Computed values

RPBE run on nickel incorporated on the ruthenium sublattice at the Σ5 (210) symmetric tilt grain boundary about [001] in CsCl-type RuAl, 0.84 solute atoms per nm² (remark: not checked against measurements; the solute's site lies off the boundary plane) finished: segregation energy at the most favorable site relative to the corresponding bulk RuAl site, negative if segregating = 0.09 eV